Simulation summary

When BaSi6 (Im-3m, cubic) is calculated with DFT-r2SCAN, the colour CIELAB (L*) is 64, the colour CIELAB (a*) is 0.00, the colour CIELAB (b*) is -15 and the colour CIELAB (C*) is 15.
We ran r²SCAN+rVV10 on CaK3Cs3I8 (R-3m, rhombohedral) and found that its electrons per atom (filled shells, Cs 5p) is 6.0, its band centre from the valence band top (filled shells, Cs 5p) is -7.00 eV, its electrons per atom (filled shells, K 3p) is 6.0, its band centre from the valence band top (filled shells, K 3p) is -12.27 eV, its electrons per atom (filled shells, I 5p) is 5.7 and its band centre from the valence band top (filled shells, I 5p) is -0.59 eV.
When SOF2 (P21/c, monoclinic) is calculated with r²SCAN+rVV10, the nearest neighbours (S–O) is 1.43 Å and the nearest neighbours (S–F) is 1.60 Å.
We ran DFT-r2SCAN on LaRhAsO (P4/nmm) and found that its plasma frequency is 3.23 eV, its rms Fermi velocity is 4.49 ×10⁵ m/s, its resistivity times mean free path is 22.4 ×10⁻¹⁶ Ω m², its lowest plasma frequency is 0.29 eV, its highest plasma frequency is 3.95 eV and its resistivity times mean free path along best axis is 15.0 ×10⁻¹⁶ Ω m².